compound  space group  case  functional  remark  substitutional energy [eV]
NaP2SbS6  No. 4  As substituting for P (site 1 of 2), 1-in-8 replacement  LDA  doubtful: it includes the strain energy of another functional's geometry  1.19
In4Ga3AlSb8  Cm  Cd substituting for Ga (site 2 of 3), 1 in 6  r2SCAN+rVV10  -  0.51
La3Pd2Si2N3  No. 139  Ga substituting for Si, 1-in-10 replacement  HSE06  -  0.79
BaTeO4  P21/c  H substituting for O (site 3 of 4), 1 in 32  MACE-MPA-0 (machine-learned potential)  doubtful  3.37